Q: What does TASK on r2SCAN+rVV10 geometries give for the W/o-Hf0.5Zr0.5O2/W stack in short circuit ((001)-oriented Pca2_1 film, (110)-oriented metal) (8 cation planes thick, ordered alloy, bcc W strained to fit the film, abrupt single-domain model, polarization counted from cubic fluorite, with 1/2 O added for each outermost cation at its top interface, at the bottom electrode) (remark: the same calculation in r2SCAN+rVV10 missed its lab check; includes any change in the interface's bonding)?
A: The change in electron Schottky barrier height on polarization reversal (P away from minus toward the electrode) is -0.42 eV.

Q: What does RPBE on rescaled rev-vdW-DF2 geometries give for the atomic C adsorbate on the CoAl (110) facet terminated by both Al and Co (C areal density 1.5 nm⁻², minimum-energy site) (remark: the same calculation in rev-vdW-DF2 missed its lab check on pure metals)?
A: The chemisorption energy of C for μ_C = E(CH4) − 2 E(H2) (gas-phase references, negative if exothermic) is 1.93 eV.

Task: estimate the r²SCAN result for the laterally shifted antiphase boundary on (110) in GaSb (space group F-43m, No. 216) (after a lateral shift from the ideal structure).
Answer: dilatation normal to the fault plane 0.39 Å

Task: estimate the ωB97X-D3(BJ) result for gaseous Cu(PMe3)⁺ (singlet, cation of: (trimethylphosphine)copper).
Answer: Cu Hirshfeld charge 0.51 e and Hirshfeld charge on the trimethylphosphine ligand 0.49 e

Task: estimate the r²SCAN result for an O atom (bonded to 3 In and 1 Zn at 2.05 to 2.22 Å) in InGaZnO4 quenched into the amorphous state at 270 K ps⁻¹ (pristine, quenched model 4) (remark: such values missed their lab check; a learned potential made the glass).
Answer: oxygen-17 quadrupolar coupling C_Q 1.66 MHz and EFG asymmetry parameter η 0.68

Q: What does harmonic transition-state theory on optB88-vdW//rev-vdW-DF2 give for the reaction Al(C2H5)* → Al* + C2H5* on Al-terminated γ-TiAl(110) (remark: the same calculation in rev-vdW-DF2 missed its lab check on barriers)?
A: The log10 of the rate constant of the forward reaction in s⁻¹ at 200 °C is 0.3, the log10 of the rate constant of the forward reaction in s⁻¹ at 300 °C is 2.4, the log10 of the rate constant of the forward reaction in s⁻¹ at 400 °C is 3.9 and the base-10 logarithm of the per-site reverse rate constant in s⁻¹ at 300 °C and unit coverages is 11.1.

Task: estimate the r2SCAN on HSE06 geometries result for the O_i–O_N pair in β-Si3N4 (charge 0, spin 1/2, on the N site with 3 Si at a mean 1.73 Å, about Cs symmetry, nucleus: N with 3 Si at 1.77 Å, 2.22 Å from the atom with the most spin).
Answer: CQ(¹⁴N) -0.51 MHz and ∫(ρ↑ − ρ↓) dV over the atom's Voronoi cell 0.294 electrons

Q: What does r2SCAN+rVV10 give for the reaction O-Sn(NMe2)3* + OH → O-Sn(NMe2)2(NMeCH2)* + H2O (hydrogen abstraction by a radical; following O-H* + Sn(NMe2)4 → O-Sn(NMe2)3* + HNMe2; the grafted Sn is bonded to one O of the surface) on α-cristobalite SiO2(101) with 4.9 single Si-OH groups per nm² (cell cross-section 1.63 nm² parallel to the surface) (remark: not checked against measurements; depends on whether the radical takes a hydrogen bond; the surface has already gained unpaired spins)?
A: The transition-state energy relative to the adsorbed state is 0.70 eV and the ΔE‡_overall, largest rise from any state to a subsequent one, desorption step included is 0.97 eV.

Q: What does PBE0-D3(BJ) give for the gas-phase reaction SeHBr → Se + HBr?
A: The size of the imaginary frequency along the reaction coordinate at the transition state is 142 cm-1, the interatomic distance between selenium and hydrogen in the transition state, for the bond that breaks is 2.073 Å, the interatomic distance between selenium and bromine in the transition state, for the bond that breaks is 3.007 Å and the d(Br-H) of the forming bond in the transition state is 1.478 Å.

Q: What does r2SCAN on r2SCAN+rVV10 geometries give for a free-standing (110)-cut slab of CaF₂-type CeO2 (Fm-3m) containing 8 cation planes (1 O removed per 42 Å² of each surface, with 2 Cl added in place of each) (remark: not checked against measurements)?
A: The E_surf (mean of both faces, relative to the crystal and free HCl and H2O at 0 K) is 0.41 J/m2, the energy relative to the bulk cubic (fluorite, Fm-3m) phase and free HCl and H2O at 0 K is 132.7 meV per cation, the reaction energy relative to the bare film per O replaced by 2 Cl, consuming HCl and releasing H2O (negative if favorable) is -2.103 eV and the magnitude of the vacuum potential step across the slab is 0.00 eV.

Task: estimate the PBEsol on r2SCAN+rVV10 geometries result for perovskite CaTiO3 with 1 Ga_Ti and 1 Nb_Ti substitutions in 8 formula units (most stable configuration found, fully relaxed, P1 symmetry, pseudocubic a ≤ b ≤ c) (remark: not checked against measurements).
Answer: avg. O Born effective charge (BEC, aa component) -2.97 e, bb component of the Born effective charge tensor averaged over O sites -2.98 e and ⟨Z*cc⟩ of O -2.96 e

Task: estimate the r2SCAN+rVV10 result for the ligand transfer F* + AlCl(CH3)2 → Cl* + AlF(CH3)2, which hands Cl to a top Al atom (originally bonded to 3 O and 3 F; already with 2 Cl in place of as many F) on fluorinated α-Al2O3(0001) with 15.3 F/nm² (simulation cell with a 1.37 nm² cross-section parallel to the surface).
Answer: zero-point vibrational energy correction to the barrier from the adsorbed state 0.01 eV, zero-point contribution to the energy of the transition state above the separated reactants 0.05 eV and zero-point energy correction to the pre-reaction adsorption energy 0.04 eV

Task: estimate the r2SCAN ΔSCF result for a Hf atom (bonded to 7 O at 2.07 to 2.36 Å; 2.9 Å from the defect's centre; 2.7 Å into the amorphous HfO2 from the electrode's outer plane) at O on N's site (in the electrode's outer plane) in a stack of amorphous HfO2 between TiN(001) electrodes with 5.2 more O per nm² (remark: atoms' shifts narrowly missed their lab check; one small model of the interface; the stack has a lower, rebuilt form; the shift's zero is unsure by a few tenths of an eV; the frozen core made Hf's shifts 21% too large in test molecules).
Answer: Hf 4f core-level shift relative to the mean binding energy 3 to 5.5 Å from the metal in defect-free amorphous HfO2 0.30 eV

Task: estimate the scalar-relativistic LDA result for a neutral Y atom interacting with a neutral Tc atom in vacuum (head-on approach along the lowest potential curve found, at the stated c.m. energy) (remark: not checked against measurements).
Answer: closest-approach distance at 1000 eV 0.659 Å and closest-approach distance at 3000 eV 0.4695 Å

Q: What does ωB97M-V//r2SCAN+rVV10 give for an inhibitor layer of 3-hexyne (bound by hexyne + H* → C6H11*) on a-Ta2O5 slab with 4.7 surface OH per nm² (cell footprint 1.27 nm²) (remark: r2SCAN+rVV10 missed its lab check on layers' densities and losses; one patch of a glass that a learned potential made; the slab has a lower form; this layer may not form)?
A: The saturation coverage θ_sat (filled until no sites remain or further molecules gain over 0.6 eV less than the first) is 3.9 molecules per nm².

Task: estimate the scalar-relativistic MP2 result for a neutral Tc atom interacting with a neutral Hf atom in vacuum (lowest state found, referenced to the free atoms) (remark: not checked against measurements).
Answer: E_int at R = 0.9 Å 346.0 eV and E_int at R = 1 Å 202.4 eV